DFT results

Calculations on the (10-12) surface of Mn₂Co₃Si [P-3m1] (slab: large) with r2SCAN yield a r2SCAN-calculated carbon adsorption energy ΔE_C of 1.31 eV, a CO adsorption energy using the regularized-restored SCAN (r²SCAN) functional of -2.45 eV and a r²SCAN adsorption energy difference ΔE_C − ΔE_CO of 3.76 eV.
Calculations on the (010) surface of Fe₂Co₃Al [Cmmm] with r2SCAN yield a r2SCAN-calculated carbon adsorption energy ΔE_C of 1.919 eV, a CH₃ adsorption energy using the regularized-restored SCAN (r²SCAN) functional of 0.26 eV and a r²SCAN adsorption energy difference ΔE_C − ΔE_CH₃ of 1.66 eV.
With r2SCAN, we obtain for TaNb₄Ni₄P₄ [I4/m] (remark: +1.61 eV and +3.01 eV on other faces) a r2SCAN-calculated carbon adsorption energy ΔE_C of 1.59 eV.
With r2SCAN, we obtain for the (11-2) surface of Ni2Pd13 [P-1] a r2SCAN-calculated carbon adsorption energy ΔE_C of 1.834 eV, a CH₃ adsorption energy using the regularized-restored SCAN (r²SCAN) functional of 0.70 eV and a r²SCAN adsorption energy difference ΔE_C − ΔE_CH₃ of 1.14 eV.
Calculations on the (100) surface of TiCoNi₂ [Amm2] with r2SCAN yield a r2SCAN-calculated carbon adsorption energy ΔE_C of 1.342 eV, a CH₃ adsorption energy using the regularized-restored SCAN (r²SCAN) functional of -0.13 eV and a r²SCAN adsorption energy difference ΔE_C − ΔE_CH₃ of 1.47 eV.
With r2SCAN, we obtain for the (0001) surface of Hf₂SnC MAX phase a r2SCAN-calculated carbon adsorption energy ΔE_C of 1.21 eV.
Calculations on the (001) surface of Mn₃Co₄Ga [I4/mmm] with r2SCAN yield a r2SCAN-calculated carbon adsorption energy ΔE_C of 0.929 eV, a CH₃ adsorption energy using the regularized-restored SCAN (r²SCAN) functional of 0.44 eV and a r²SCAN adsorption energy difference ΔE_C − ΔE_CH₃ of 0.49 eV.
With r2SCAN, we obtain for Ca₇Rh₂₀B₁₄ [Fmmm] (remark: +1.96 eV and +2.00 eV on other faces) a r2SCAN-calculated carbon adsorption energy ΔE_C of 1.74 eV.